First-principles data

Crystal & Symmetry & System & Method & Result \\
\hline
Fe6Ge2P & P-62m & - & PBEsol+DMFT & maximum dynamically screened moment of a d shell in the paramagnetic state 1.765 μ_B; maximum short-time (τ = 0) d-shell moment 2.259 μ_B \\
ordered Ba0.2Ca0.8Te & C2/m & (110) face, t_film = 8.6 Å & TM & electron affinity χ 2.93 eV \\
LaYMn4Si4 & P4/mmm & - & r2SCAN+rVV10 & density of states N(E) averaged over approximately E_F ± 0.4 eV 0.569 states/eV per atom; degree of spin polarisation around E_F -30.15 %; largest atomic spin magnetic moment 2.393 μ_B \\
SrAu4As2 (strontium gold arsenide) & P42/mnm & neutral vacant As site (VAs), 28-site supercell & GAM & density of states N(E) averaged over approximately E_F ± 0.4 eV 0.296 states/eV per atom \\